Calculated properties

IrNiSe4 in C2/m, substitutional chlorine impurity at the selenium site (Cl_Se) (next to 2 Ir and 1 Ni), 1/24 substitution | rev-vdW-DF2 (remark: doubtful: it includes the strain energy of another functional's geometry) | substitutional energy -0.50 eV
chalcopyrite CuInTe2, substitutional germanium impurity at the copper site (Ge_Cu), 1/8 substitution | PBEsol | substitutional energy 1.66 eV
Ta5WC6 in C2/m, Si substituting for C (next to 4 Ta and 2 W), 1 in 18 | PBEsol (remark: doubtful) | substitutional energy 3.15 eV
Bi3Se4 in R-3m, Ga substituting for Bi (site 2 of 2), 1 in 12 | vdW-DF2 (remark: doubtful: it includes the strain energy of another functional's geometry) | substitutional energy -1.05 eV
orthorhombic SrSnO3 in Pnma, Ba substituting for Sr, 1 in 8 | BLYP (remark: doubtful: it includes the strain energy of another functional's geometry) | substitutional energy 0.48 eV
IrIn3 in P42/mnm, substitutional mercury impurity at the indium site (Hg_In) (2-fold site), 1/24 substitution | PBEsol | substitutional energy -0.06 eV
Ti2Pd2Ni2InAl in P-4m2, substitutional silver impurity at the palladium site (Ag_Pd), 1/8 substitution | r2SCAN | substitutional energy 1.50 eV
Nb5Ir4Zn in P4/mmm, substitutional tantalum impurity at the niobium site (Ta_Nb) (site 2 of 3), 1/20 substitution | PBEsol | substitutional energy -0.09 eV
A15 V3Sn in Pm-3n, Sb substituting for Sn, 1 in 8 | TM (remark: doubtful: it includes the strain energy of another functional's geometry) | substitutional energy -0.67 eV
wurtz-stannite Ag2CdGeS4, substitutional selenium impurity at the sulfur site (Se_S) (site 2 of 3), 1/16 substitution | PBEsol | substitutional energy 0.26 eV
RuO2 in Pa-3, substitutional carbon impurity at the oxygen site (C_O), 1/16 substitution | SevenNet-0 (machine-learned potential) (remark: doubtful) | substitutional energy 4.51 eV
MgIn2HfO6 in R3, substitutional silicon impurity at the indium site (Si_In) (site 1 of 2), 1/8 substitution | HSE06 (remark: doubtful: it includes the strain energy of another functional's geometry) | substitutional energy -0.25 eV
Nb5Si3 in Fmmm, substitutional yttrium impurity at the niobium site (Y_Nb) (site 3 of 3), 1/20 substitution | MS-PBEl (remark: doubtful: it includes the strain energy of another functional's geometry) | substitutional energy 0.89 eV
Cs2ZrO3 in Cmcm, substitutional tantalum impurity at the zirconium site (Ta_Zr), 1/6 substitution | optB86b-vdW (remark: doubtful: it includes the strain energy of another functional's geometry) | substitutional energy 2.51 eV
β-W-type Nb3In, substitutional manganese impurity at the niobium site (Mn_Nb), 1/24 substitution | r2SCAN | substitutional energy -0.03 eV
TiGeN2O in Cc, substitutional silicon impurity at the germanium site (Si_Ge), 1/6 substitution | PBEsol | substitutional energy -2.69 eV
Ta2W2S7Te in P3m1, substitutional vanadium impurity at the tungsten site (next to 3 S and 3 Te), 1/8 substitution | HSE06+D3(BJ) (remark: doubtful: it includes the strain energy of another functional's geometry) | substitutional energy -0.33 eV
Sr2Ca2SbBiO in I4mm, substitutional phosphorus impurity at the bismuth site (P_Bi), 1/5 substitution | HSE06 | substitutional energy -0.23 eV
AgBi2S3F in P21/m, substitutional arsenic impurity at the sulfur site (As_S) (6-fold site), 1/12 substitution | vdW-DF3-opt2 | substitutional energy 1.53 eV
Sn2TiO4 in P42/mbc, substitutional zirconium impurity at the tin site (Zr_Sn), 1/8 substitution | MS-B86bl (remark: doubtful: it includes the strain energy of another functional's geometry) | substitutional energy -1.96 eV
Cu2GeSSe2 in Cm, Ga substituting for Ge, 1 in 5 | SG4 (remark: doubtful: it includes the strain energy of another functional's geometry) | substitutional energy -0.90 eV
FeCo4Ni3B4 in Amm2, substitutional ruthenium impurity at the cobalt site (Ru_Co) (next to 4 B, 2 Co and 9 Ni), 1/12 substitution | MACE-MPA-0 (machine-learned potential) | substitutional energy 0.66 eV
TiCo6Si6 in P-31m, substitutional antimony impurity at the silicon site (Sb_Si) (site 1 of 3), 1/18 substitution | HSE06 (remark: doubtful) | substitutional energy 2.22 eV
MgCo2Sn in P4/mmm, substitutional indium impurity at the tin site (In_Sn), 1/8 substitution | r2SCAN | substitutional energy -0.24 eV
Li2In2STe3 in C2, substitutional antimony impurity at the tellurium site (Sb_Te) (site 1 of 2), 1/12 substitution | HSE06 (remark: doubtful: it includes the strain energy of another functional's geometry) | substitutional energy 1.64 eV
HfZrBiSb in P-3m1, Ge substituting for Sb (next to 6 Zr), 1 in 8 | r2SCAN | substitutional energy -0.69 eV
TaNb2N3 in Imm2, substitutional vanadium impurity at the niobium site (site 2 of 2), 1/8 substitution | r²SCAN+D3(BJ) | substitutional energy 0.36 eV
RuPtNi3Al5 in P4mm, Fe substituting for Al (site 2 of 5), 1 in 20 | r2SCAN | substitutional energy 1.35 eV
Hg7Se2Te5 in P1, substitutional vanadium impurity at the mercury site (site 5 of 7), 1/14 substitution | r²SCAN+D3(BJ)-ATM | substitutional energy -0.37 eV
TiVMo2N4 in P-6m2, substitutional sulfur impurity at the nitrogen site (S_N) (next to 3 Mo and 3 V), 1/16 substitution | r²SCAN-L (remark: doubtful: it includes the strain energy of another functional's geometry) | substitutional energy 1.72 eV
Cu3Sn in P63/mmc, Be substituting for Sn, 1 in 6 | r2SCAN | substitutional energy 0.41 eV
MgCd5SeTe5 in Pm, substitutional phosphorus impurity at the tellurium site (P_Te) (site 1 of 5), 1/10 substitution | SCAN+rVV10 (remark: doubtful: it includes the strain energy of another functional's geometry) | substitutional energy 1.54 eV